{"formula": "B19 IrW", "case": "(001) surface, 14.4 Å thick film", "xc": "LDA (VWN)", "remark": "doubtful: it includes the strain energy of another functional's geometry", "surface energy [J/m2]": 2.98}
{"formula": "Cd2Mg2S5Zn", "sg": "Cm", "case": "(010) surface, 4.0 Å thick film", "xc": "SevenNet-l3i5 (machine-learned potential)", "surface energy [J/m2]": 0.38}
{"formula": "Ag3AuPt2", "sg": "P-3m1", "case": "(0001) surface, 21.2 Å thick film", "xc": "r²SCAN", "surface energy [J/m2]": 1.05}
{"formula": "Ge6Ir4La", "sg": "I-42m", "case": "(001) surface, 8.9 Å thick film", "xc": "r²SCAN+SOC", "surface energy [J/m2]": 1.17}
{"formula": "Ba2InTe4", "sg": "P21/m", "case": "(001) surface, 9.3 Å thick film", "xc": "r²SCAN", "surface energy [J/m2]": 0.28}
{"formula": "S2TeZn3", "sg": "P3m1", "case": "(11-20) surface, 5.9 Å thick film", "xc": "r²SCAN", "surface energy [J/m2]": 0.37}
{"formula": "GeSbY2", "sg": "Cmcm", "case": "(001) surface, 8.2 Å thick film", "xc": "LDA", "remark": "doubtful: it includes the strain energy of another functional's geometry", "surface energy [J/m2]": 1.24}
{"formula": "Ca4Sr3Zn", "sg": "P4/mmm", "case": "(110) surface, 5.5 Å thick film", "xc": "PET-MAD-S 1.6 (machine-learned potential)", "surface energy [J/m2]": 0.45}